Formula; Case; Theory; Shortest N-Si bond length between adsorbate and surface [Å]; Largest Δd(N-H) on adsorption [Å]
NH2 adsorbed on bare Si(100), with buckled dimers (p(2×2)); coverage 0.85 per nm², intact; r2SCAN+rVV10; 1.72; -0.017